Computed values

* orthorhombic Ag3Sn (100)/hexagonal Li3N (11-20) interface: r2SCAN+rVV10 shortest film–substrate distance 2.19 angstrom, potential step due to the interface dipole 1.55 eV
* amorphous Si0.6Pr0.4O1.8 on GaN: r2SCAN with hybrid band edges (remark: a learned potential made the glass; this method failed a lab check: barrier for electrons; 4f levels left out) electron barrier height 2.845 eV
* amorphous Hf0.8Mg0.2O1.1N0.47/GaN: dielectric-dependent PBE0 (remark: a learned potential made the glass) calculated gate dielectric bandgap 4.484 eV
* BaxSr1−xZrO3 (x = 0.5)/KNbO3 interface, coherently strained to (001)-oriented PrScO3: a dielectric-dependent hybrid with spin–orbit coupling band offset VBM(Ba0.5Sr0.5ZrO3) − VBM(KNbO3) -0.501 eV, calculated band gap of Ba0.5Sr0.5ZrO3 5.599 eV, calculated band gap of KNbO3 2.821 eV
* monolayer WSSe (S side down) on In(001): r2SCAN+rVV10 work of adhesion W_adh for rigid separation 0.390 J/m2, interlayer distance 3.202 angstrom, WF of the contact 4.068 eV, E_vac(with sheet) − E_vac(without sheet) -0.341 eV
* YSb on an InP (100) substrate: r2SCAN energy per unit interface area -0.38 J/m2
* TiPt8 on an InAs (100) substrate: r2SCAN energy per unit interface area 0.32 J/m2
* Sc5Si3 on a Si (110) substrate, with In segregated at the interface: r2SCAN with HSE06 band edges (remark: this method failed its lab check) barrier height ΦBn 0.26 eV, barrier height ΦBp 0.86 eV
* orthorhombic Cu2HgSiS4 (010) with a rhombohedral Bi2Te2S (0001) overlayer: r2SCAN+rVV10 with HSE06 band edges band offset VBM(Bi2Te2S) − VBM(Cu2HgSiS4) 0.51 eV
* orthorhombic Fe3C (010)/rhombohedral Al2O3 (01-12) interface: r2SCAN+rVV10 (remark: this method failed a lab check: work of separation) work of separation W_sep 2.12 J/m2
* I-42m Zr3GeO8(001) on R-3m Sb2Te3(0001): r2SCAN+rVV10 work of separation W_sep 0.34 J/m2, shortest film–substrate distance 3.19 angstrom
* V3Pt on a GaSb (110) substrate: r2SCAN with HSE06 band edges (remark: this method failed its lab check) barrier height ΦBn 0.20 eV, barrier height ΦBp 0.34 eV
* orthorhombic SrRuO3 (101)/cubic BN (100) interface: r2SCAN+rVV10 (remark: this method failed a lab check: work of separation) work of separation W_sep 3.70 J/m2
* 6H SiC(0001)B on P63/mmc WS2(0001): r2SCAN+rVV10 with HSE06 band edges band offset VBM(SiC) − VBM(WS2) -0.28 eV, band offset CBM(SiC) − CBM(WS2) 1.13 eV
* cubic NiMnSb (111)/rhombohedral MoS2 (0001) interface: r2SCAN+rVV10 (remark: this method failed a lab check: work of separation) work of separation W_sep 1.08 J/m2
* GaP/Al0.5625Ga0.4375As0.25P0.75 on GaP(001): HSE06 with spin–orbit coupling band offset CBM(Al0.5625Ga0.4375As0.25P0.75) − CBM(GaP) -0.339 eV, band offset VBM(GaP) − VBM(Al0.5625Ga0.4375As0.25P0.75) 0.106 eV, calculated band gap of GaP 2.218 eV, calculated band gap of Al0.5625Ga0.4375As0.25P0.75 1.984 eV
* tetragonal MnGa (001)/cubic HoTe (100) interface: r2SCAN+rVV10 work of separation W_sep 1.63 J/m2, shortest film–substrate distance 2.65 angstrom
* cubic Sr3SnO (111)/hexagonal MoTe2 (0001) interface: r2SCAN+rVV10 with HSE06 band edges (remark: this method failed a lab check: a barrier's change between two metals on one substrate) barrier height ΦBn 0.27 eV, barrier height ΦBp 0.94 eV
* cubic Si (111)/orthorhombic SrCaGe (100) interface: r2SCAN+rVV10 shortest film–substrate distance 2.65 angstrom
* R3m MoS2(0001) on P4/nmm BaHI(001): r2SCAN+rVV10 work of separation W_sep 0.21 J/m2, shortest film–substrate distance 3.50 angstrom, potential step due to the interface dipole -0.12 eV
* orthorhombic TiSi (210)/HfO2 (100) [Pca21] interface: r2SCAN+rVV10 shortest film–substrate distance 1.95 angstrom, potential step due to the interface dipole -0.22 eV
* amorphous Ti0.6Tb0.4O1.8/GaN: r2SCAN (remark: a learned potential made the glass) gate insulator density ρ_ins 5.376 g/cm³, electronic dielectric constant of the gate insulator 4.337
* tetragonal Ga2AsP (112) [zincblende (110)] with a cubic CuBr (110) overlayer, fit 2: r2SCAN+rVV10 with dielectric-dependent hybrid r2SCAN band edges (remark: not checked against measurements) band offset VBM(CuBr) − VBM(Ga2AsP) -0.66 eV, band offset CBM(CuBr) − CBM(Ga2AsP) 0.17 eV
* ZnxMg1−xS (x = 0.0625)/In0.5625Al0.125Ga0.3125P interface, coherently strained to (110)-oriented Ge: HSE06 with spin–orbit coupling (remark: this method failed a lab check: barrier for electrons) band offset CBM(In0.5625Al0.125Ga0.3125P) − CBM(Zn0.0625Mg0.9375S) -0.344 eV